Calculated properties

| formula | space group | system | functional | density of states within about 0.4 eV of the Fermi level [states/eV per atom] | spin polarisation near the Fermi level [%] | net spin moment of the cell [μB] | largest spin moment on one atom [μB] |
|---|---|---|---|---|---|---|---|
| GaMn2Zn5 | Pbam | Hg_Ga, site fraction 1/4 | BEEF-vdW | 0.491 | -18.49 | 20.35 | 2.816 |